an adlayer of OH on Al-terminated D023-ZrAl3(110) (1.47 nm² cell) was studied in rev-vdW-DF2 (remark: not checked against measurements; the surface itself rearranges; at best metastable in rev-vdW-DF2; lies above a mixture of thinner and denser layers in rev-vdW-DF2; may be far too high, as forms that rebuild the surface were set aside), where its E$_{form}$ per adsorbate (mean, 18.4 nm⁻², reference states H$_2$O(g), H$_2$(g)) equals -1.28 eV.
Within rev-vdW-DF2, an adlayer of iPr-amd on Al/Cu-terminated θ-CuAl2(101) (1.88 nm² cell, iPr-amd: N,N'-diisopropylacetamidinate) (remark: not checked against measurements; the surface itself rearranges) is found to have an average formation energy per adsorbate at a coverage of 2.1 nm⁻², relative to gas-phase CH$_4$, NH$_3$ and H$_2$ of 5.65 eV.
an adlayer of atomic Cu on Al/Cu-terminated η2-CuAl(001) (axes b < c < a) (1.23 nm² cell) was studied in RPBE//rev-vdW-DF2 (remark: not checked against measurements; lies above a mixture of thinner and denser layers in rev-vdW-DF2), where its average formation energy per adsorbate with respect to solid Cu, 2.4 adsorbates/nm² equals 0.04 eV, its average formation energy per adsorbate with respect to solid Cu, 4.1 adsorbates/nm² equals 0.00 eV, its average formation energy per adsorbate with respect to solid Cu, 10.6 adsorbates/nm² equals 0.00 eV, its average formation energy per adsorbate with respect to solid Cu, 12.2 adsorbates/nm² equals 0.01 eV, its average formation energy per adsorbate with respect to solid Cu, 14.6 adsorbates/nm² equals 0.02 eV and its average formation energy per adsorbate with respect to solid Cu, 16.2 adsorbates/nm² equals 0.03 eV.
an adlayer of SiCl on Rh(100) (1.16 nm² cell) was studied in RPBE//rev-vdW-DF2 (remark: a forced packing, past saturation), where its average formation energy per adsorbate at a coverage of 12.0 nm⁻², relative to gas-phase SiH$_4$, HCl and H$_2$ equals -1.50 eV and its average formation energy per adsorbate at a coverage of 13.8 nm⁻², relative to gas-phase SiH$_4$, HCl and H$_2$ equals -0.74 eV.